Calculated properties

At the r²SCAN+rVV10 level, RbAgHgCl4 in P2_1/m shows a Rb 4p electron count per atom (filled states) of 6.0, a rubidium 4p band centre (filled states only, valence band top at zero) of -9.76 eV, an Ag 4d electron count per atom (filled states) of 9.9, a silver 4d band centre (filled states only, valence band top at zero) of -1.96 eV, a Hg 5d electron count per atom (filled states) of 10 and a mercury 5d band centre (filled states only, valence band top at zero) of -6.35 eV.
At the r²SCAN level, Sc4HfAl2 in R-3m shows a mean Bader effective charge Q_B of Sc of 1.07 e, a mean Bader effective charge Q_B of Hf of 0.05 e and a mean Bader effective charge Q_B of Al of -2.17 e.
According to r²SCAN, La2PdInO6 in P2_1/c has a CBM effective mass of 1.80 mₑ.
According to r²SCAN, Cu3Mn3Te8 in R-3m has a Cu 3d electron count per atom (filled states) of 9.7, an E_F-referenced center of mass of the occupied Cu 3d partial DOS of -2.90 eV, a Mn 3d electron count per atom (filled states) of 5.5, an E_F-referenced center of mass of the occupied Mn 3d partial DOS of -3.45 eV, a Te 5s electron count per atom (filled states) of 1.9 and an E_F-referenced center of mass of the occupied Te 5s partial DOS of -11.43 eV.
At the r²SCAN level, Zr7Ir2Te2 in Imm2 shows a real relative permittivity (n² − k²) at 633 nm of 3.3 and an imaginary permittivity ε″ at 633 nm of 19.
At the r²SCAN shifted to the HSE06 gap + spin-orbit coupling level, K3LaBi2S6 in C2/m shows a refractive index n for 589 nm light polarised normal to (001) of 2.67, a b-axis refractive index at 589 nm of 3.04 and a n (E ∥ a, λ = 589 nm) of 3.04.
At the r²SCAN+U level, MnTi4(PO4)6 in R-3 shows a mean Bader effective charge Q_B of Mn of 1.63 e, a mean Bader effective charge Q_B of Ti of 2.51 e, a mean Bader effective charge Q_B of P of 3.91 e and a mean Bader effective charge Q_B of O of -1.47 e.
At the r²SCAN+U level, K2Mn(OH)6 in R-3 shows an energy separation to the next valence band of the same spin of 0.00 eV.